Calculations on N on O's site with added H near the interface of amorphous SiO2 on amorphous InGaZnO4 (6.3 Å into the amorphous InGaZnO4 from interface 2) with TASK (remark: one site in one model; a metastable level in HSE06; includes a wider rearrangement of the stack; an unsure charge correction; the same calculation in HSE06 missed its lab check) yield a +2/+1 CTL referenced to the VBM of amorphous InGaZnO$_{4}$ of 1.38 eV.